Simulation summary

[MACE-MPA-0 (machine-learned potential)] rutile-type zirconium dioxide (001) in P4₂/mnm, No. 136, 6.5 Å thick film: E_surf = 1.21 J/m² [measured: ZrO2 (amorphous): mean surface energy 0.5 J/m² (surface in air, drop solution calorimetry)]
[MACE-MPA-0+D3(BJ) (machine-learned potential)] cubic ZrPdSn (110) in F4̄3m, No. 216, 4.5 Å thick film: E_surf = 1.83 J/m²
[LDA] hexagonal MgYTl (101̄0) in P6̄2m, No. 189, 6.5 Å thick film (remark: doubtful: it includes the strain energy of another functional's geometry): E_surf = 1.40 J/m²
[PBEsol] hexagonal caesium cadmium bromide (101̄0) in P6₃/mmc, No. 194, 19.8 Å thick film: E_surf = 0.08 J/m²
[CHGNet 0.3.0 (machine-learned potential)] TaVO5 in P21/m, (010) surface, 3.7 Å film: E_surf = 0.36 J/m²
[SCAN] monoclinic sodium antimonite (001) in C2/c, No. 15, 8.7 Å thick film (remark: doubtful: it includes the strain energy of another functional's geometry): E_surf = 0.47 J/m²
[r²SCAN+SOC] PbCdTe2 in R-3m, (11-20) surface, 8.7 Å film (remark: doubtful: it includes the strain energy of another functional's geometry): E_surf = 0.17 J/m²
[PET-OMat-S (machine-learned potential)] MnFe5 in P2/m, (100) surface, 4.8 Å film: E_surf = 2.74 J/m²
[PET-OMat-S (machine-learned potential)] NiMn in R-3m, (10-10) surface, 7.7 Å film: E_surf = 2.25 J/m²
[MACE-MPA-0 (machine-learned potential)] bcc Fe in Im-3m, (110) surface, 13.8 Å film: E_surf = 2.33 J/m² [measured: Fe (Im-3m): mean surface energy 1.95 J/m²]
[RPBE] FeSi-type PdAl (001), 9.8 Å thick film (remark: doubtful: it includes the strain energy of another functional's geometry): E_surf = 1.24 J/m²
[MACE-MPA-0 (machine-learned potential)] trigonal CoCu (101̄0) in P3̄m1, No. 164, 8.6 Å thick film: E_surf = 1.78 J/m²
[PET-MAD-S 1.6 (machine-learned potential)] rhombohedral AlBN₂ (112̄0) in R3m, No. 160, 11.4 Å thick film (remark: doubtful: the cells may differ in a second way, such as a distortion that only some of them made, so their differences needn't come from the stated change): E_surf = 0.26 J/m²
[PET-OMat-S (machine-learned potential)] orthorhombic Ti₂CrSi₆ (001) in C222, No. 21, 12.9 Å thick film: E_surf = 1.65 J/m²
[r2SCAN] NiCu in P-6m2, (11-20) surface, 4.9 Å film (remark: doubtful: it includes the strain energy of another functional's geometry): E_surf = 2.16 J/m²
[PET-OMat-S (machine-learned potential)] tetragonal CrRuCuIn (110) in P4mm, No. 99, 4.5 Å thick film (remark: not the ground state; doubtful: the cells may differ in a second way, such as a distortion that only some of them made, so their differences needn't come from the stated change): E_surf = 1.09 J/m²